First-principles data

* CuO(iPr-amd) adsorbed on Cu(111), iPr-amd: N,N'-diisopropylacetamidinate: optB88-vdW//rev-vdW-DF2 (remark: the same calculation in rev-vdW-DF2 missed its lab check) formation energy (against Cu(s), CH4(g), NH3(g), H2O(g) and H2(g)) 6.46 eV
* In-Zn-O in the amorphous phase (In:Zn at. ratio 1:5), O atom (bonded to 1 In and 3 Zn at 1.88 to 2.19 Å), no defects, quench #1: r2SCAN (remark: such values missed their lab check; a learned potential made the glass) quadrupole coupling C_Q of ¹⁷O -3.07 MHz, field-gradient asymmetry η 0.50
* the reaction Mo((CH3)3CN)2(N(CH3)2)* → Mo((CH3)3CN)2* + N(CH3)2* on Mo(321): optB88-vdW//rev-vdW-DF2 (remark: this method puts whole depositions too far uphill) reaction energy (each species adsorbed separately) -1.14 eV
* IGZO (P2/m, monoclinic), oxygen–tin defect pair (O_i–Sn_In), Ga and Zn ordered in rows, charge +1, on the In site with 6 O at 2.15 to 2.21 Å and the O site with 1 Ga at 1.94 Å and 3 In at 2.21 to 2.23 Å, atom: O with 1 O at 1.45 Å, 1 Sn at 2.06 Å and 1 In at 2.14 Å, bonded to the defect's own O: r2SCAN Bader charge of O (ground state) -0.71 e, change in the Bader charge of O (from the perfect crystal) 0.59 e
* In-Ga-Zn oxide (amorphous, 1:2:1 metal atomic ratio), O atom (bonded to 2 Ga and 1 Zn; 3.07 Å from the defect) at interstitial H (charge +1; as a hydroxyl; nearest metals Zn at 2.4 Å, Zn at 2.5 Å, Zn at 2.7 Å, Ga at 3.1 Å and Ga at 3.1 Å): r2SCAN (remark: not checked against measurements; a learned potential made the glass; without the cell's charged background, about 0.2 eV higher per unit of positive charge; with the core hole its sign may differ) initial-state O 1s binding-energy shift (relative to its element's mean in the defect-free film) -0.38 eV, initial-state O 1s binding-energy shift (relative to the same atom without the defect) 0.08 eV
* alpha-quartz SiO2 (P3221), interstitial K, net spin 0 μB at charge +1 and 1 μB at charge 0: HSE06 (remark: one charge is never the lowest (negative U); such energies were too low in their lab check) vertical photoionization energy (electron release from charge 0) 3.73 eV, vertical emission energy if radiative (hole capture at charge 0) 4.09 eV
* silicon, technetium interstitial (Tc_i), charge 0, spin 1/2, about D2d symmetry, nucleus: Si with 4 Si at 2.33 to 2.39 Å and 1 Tc at 2.45 Å, 2.45 Å from the atom with the most spin, mean of 4 alike: r2SCAN on HSE06 geometries (remark: sensitive to the k-mesh; the isotropic part lacks core polarization) isotropic ²⁹Si hyperfine coupling a -13.6 MHz, axial ²⁹Si hyperfine coupling b (A∥ = a + 2b) -9.53 MHz
* Rh_2 cluster on an h-BN monolayer, no chemical reaction with the support: r2SCAN+rVV10 (remark: this method missed its lab check) energy of the heaped or upright form less the flat-lying form 0.29 eV
* clean ruthenium (0001) surface, (ethylcyclopentadienyl)(pyrrolyl)ruthenium adsorbed on a full inhibitor layer of bis(dimethylamino)dimethylsilane (bound by SiMe2(NMe2)2 → SiC6H17N2* + ½ H2; 1.9 per nm²), slab cell with a surface area of 1.57 nm²: optB88-vdW//r2SCAN+rVV10 (remark: not checked against measurements; it binds more strongly between the inhibitors) molecular adsorption energy (negative if bound) -0.89 eV
* solid Ru(cod)(C6H4F2) (C6H4F2 has SMILES Fc1ccc(F)cc1), molecules packed in space group P212121, Z(primitive) = 4: rev-vdW-DF2 density 1.852 g/cm³, shortest lattice constant 6.351 Å, middle lattice constant 7.643 Å, longest lattice constant 23.888 Å
* dinickel silicide (Pnma, orthorhombic), jump of one matrix nickel atom into an adjacent vacant nickel site, Ni(4c) → Ni(4c), d = 2.54 Å, jump vector (-0.29, -0.5, 0.15) in units of a, b, c, nearest neighbor Si at 2.32 Å from the initial site and 2.29 Å from the final site: PBEsol (remark: not checked against measurements) energy barrier 1.04 eV, energy barrier of the reverse jump 0.97 eV
* C2H4 adsorbed on fluorinated monoclinic HfO2(-111), with 18.3 F per nm², coverage 0.76 per nm², intact: r2SCAN+rVV10 (remark: the surface is metastable, as it has a lower form) net Bader charge on the adsorbate 0.07 e, vacuum level shift on adsorption -0.23 eV
* amorphous Si3N4 surface with 4.3 NH2 nm⁻² and 4.3 NH nm⁻², reaction N-H* + HfCp(NMe2)3 → N-Hf(C5H5)(NMe2)2* + HNMe2 (HfCp(NMe2)3 = (cyclopentadienyl)tris(dimethylamido)hafnium) at a full inhibitor layer of 2,2,6,6-tetramethyl-3,5-heptanedione (enol) (bound by Hthd + NH2* → C11H19O2* + NH3; 1.7 per nm²), less one molecule per cell,, cell footprint 1.16 nm², gas pressure set to 10 Pa: transition-state theory on ωB97M-V//r2SCAN+rVV10 (remark: not checked against measurements; its edge-sharing tetrahedra may be unusually reactive; one patch of a glass that a learned potential made; the reference layer relaxed to a lower form; the slab has a lower form; with estimated vibrations) Arrhenius activation energy of the reaction from the adsorbed state (250 °C) 0.91 eV, log10 of the rate constant of the reaction from the adsorbed state in s⁻¹ (250 °C) 1.7, log10 of the reverse rate constant in s⁻¹ (250 °C) 8.3, log10 of the reaction probability per collision (250 °C) -8.2
* Ti(N(CH3)2)2Cl2 adsorbed on N/Ti-terminated TiN(100): optB88-vdW//rev-vdW-DF2 (remark: the same calculation in rev-vdW-DF2 missed its lab check) adsorption energy (negative if bound) -3.62 eV, formation energy (against Ti(s), CH4(g), NH3(g), HCl(g) and H2(g)) -3.88 eV
* H atom loss from gas-phase Ti(O)H⁻ to give TiO⁻: ωB97M-V//ωB97X-D3(BJ) (remark: not checked against measurements) dissociation energy at 0 K 2.49 eV
* Bi-doped anatase TiO2 with 2 Bi substituting for Ti and 1 oxygen vacancy per 16 formula units, lowest-energy configuration found, relaxed to zero stress, space group P-1, parent anatase axes with a ≤ b: LDA (remark: not checked against measurements; the anatase cell is partly reconstructed) lattice constant a 3.713 Å, lattice constant b 3.793 Å, lattice constant c 9.916 Å, volume per formula unit 34.88 Å³, largest deviation of a cell angle from 90° 2.5 degrees